Simulation summary

CF₄ on the Ge(100)-(2×1):H surface, one H on every dimer atom, coverage 0.78 per nm², intact by ωB97M-V//r2SCAN+rVV10 (remark: not checked against measurements) → binding energy to the surface (negative if bound) -0.21 eV
NiCl₂ surface species on NiSi(010) with Ni and Si in the outermost layer (axis lengths b < a < c) by r2SCAN+rVV10//rev-vdW-DF2 (remark: the same calculation in rev-vdW-DF2 missed its lab check; some starts fell apart, so it may be short-lived) → ΔE_ads (negative for stable adsorption) -3.72 eV, formation energy relative to Ni(s), HCl(g) and H₂(g) -2.65 eV
adsorbed H₂O on Mo(110) with preadsorbed (CH₃)₃CN at 2.9 per nm², 1.75 nm² cell by RPBE//rev-vdW-DF2 (remark: the same calculation in rev-vdW-DF2 missed its lab check on clean surfaces) → ΔE_ads (negative for stable adsorption) 0.08 eV
adsorbed Ru(CO)₅ on Ru(0001) with preadsorbed CO at 7.5 per nm², 1.59 nm² cell by rev-vdW-DF2 (remark: this method missed its lab check on clean surfaces; a ligand is bound by another atom than usual; an adsorbed state may be short-lived) → ΔE_ads (negative for stable adsorption) -3.59 eV